DFT results

[r²SCAN] Pt₇TiCa₂P₃ in I4̄m2: formation energy from the elements = -1.05 eV per atom
[r2SCAN+rVV10] C₁₆H₂₆N₂S₂ in P1̄: formation energy from the elements = -0.08 eV per atom
[r²SCAN] Sc₂PTe in R3̄m: formation energy from the elements = -1.58 eV per atom
[r²SCAN] Ga₂Co₂Mg in P4/mbm: formation energy from the elements = -0.10 eV per atom
[r²SCAN] Sn₃ZnNb₁₂ in Pmmm: formation energy from the elements = -0.16 eV per atom
[r2SCAN+rVV10] C₂₂H₂₆CdCl₂N₆O₁₂ in P1̄: formation energy from the elements = -0.22 eV per atom
[r²SCAN] apatite-type NaSr₃GdP₃O₁₂F: formation energy from the elements = -3.19 eV per atom
[r2SCAN+U] WMnO₄ in Cmcm: formation energy from the elements = -2.18 eV per atom; vs measured: WMnO4 (monoclinic, P2/c): formation enthalpy = -2.254 eV/atom (298 K)
[r2SCAN+rVV10] Pr₃CCl₅ in C2/c: formation energy from the elements = -2.19 eV per atom
[r2SCAN+rVV10] ScCsCl₄ in Pbcn: formation energy from the elements = -2.48 eV per atom
[r²SCAN] PaMnNSe₂ in P4/nmm: formation energy from the elements = -1.56 eV per atom
[r²SCAN] HfCu₂TeSeS in C2/m: formation energy from the elements = -0.81 eV per atom
[r²SCAN] K₃PO₃S in R3c: formation energy from the elements = -2.11 eV per atom
[r²SCAN] Zr3Fe2Pd in P4/mmm: formation energy from the elements = -0.26 eV per atom
[r²SCAN] CaTeO₃ in P2₁/c: formation energy from the elements = -2.12 eV per atom; vs measured: CaTeO3 (phase not stated): formation enthalpy = -1123 kJ/mol, or -2.328 eV/atom
[r2SCAN+rVV10] SnLaRbS₄ in P2₁/m: formation energy from the elements = -1.49 eV per atom
[r2SCAN+rVV10] HgCdPBr in Pmma: formation energy from the elements = -0.42 eV per atom
[r²SCAN] BiSnPd₅ in P4/mmm: formation energy from the elements = -0.36 eV per atom
[r2SCAN+rVV10] C14H14O2S in Pc: formation energy from the elements = -0.14 eV per atom
[r2SCAN+rVV10] Rb2SrCeTe4 in P2/m: formation energy from the elements = -1.55 eV per atom
[r²SCAN] Ru₃FeLa₄As₄O₄ in P4̄m2: formation energy from the elements = -2.05 eV per atom
[r²SCAN] Na3Ag4F8 in C2/m: formation energy from the elements = -1.87 eV per atom
[r2SCAN+U] NpIn₃Cl₆ in P2₁/c: formation energy from the elements = -1.52 eV per atom
[r²SCAN] Ga₂Y₃La in Pmc2₁: formation energy from the elements = -0.51 eV per atom
[r²SCAN] Ir₂NiMn in I4̄m2: formation energy from the elements = -0.19 eV per atom
[r²SCAN] PtCoLa₂Ge₄ in Amm2: formation energy from the elements = -0.83 eV per atom
[r²SCAN] CaSrLi₄Si₂O₈ in Pbcm: formation energy from the elements = -2.91 eV per atom
[r²SCAN] Ag₂TbO₄ in C2/c: formation energy from the elements = -1.52 eV per atom
[r²SCAN] Hf3TaRh2 in P4/mmm: formation energy from the elements = -0.61 eV per atom
[r²SCAN] CuGeF5 in Immm: formation energy from the elements = -2.16 eV per atom
[r²SCAN] CoFe₂B₂ in Immm: formation energy from the elements = -0.17 eV per atom
[r2SCAN+rVV10] C18H20Ag2N8 in P-1: formation energy from the elements = 0.01 eV per atom